{"compound": "TiPtCuAl", "space_group": "F-43m", "method": "r2SCAN", "K_0 [GPa]": 180}